First-principles data

Task: estimate the r2SCAN+rVV10 result for Bi4As3 (No. 166).
Answer: average Bader volume per Bi atom 29.2 Å³ and average Bader volume per As atom 25.6 Å³